According to r²SCAN, ZnNi2Mn2 (Imm2) has a highest magnetic moment on any atom of 3.80 Bohr magnetons, a saturation magnetisation μ_0M_s of 1.69 T, a magnitude of the spin polarization at the Fermi level of 21 % and an E(lowest non-FM order) − E(FM) of 10 meV per magnetic atom. At the r2SCAN+U level, NbMnCsO4 (I-4) shows a formation enthalpy of -2.51 eV/atom. At the HSE level, CdTl2GeSe4 (I-42m) shows a calculated Eg^dir of 1.24 eV. As measured, it has a band gap of 1.71 eV (tetragonal). At the HSE level, YKS2 (R-3m) shows a total magnetic moment per atom of 0.00 Bohr magnetons per atom.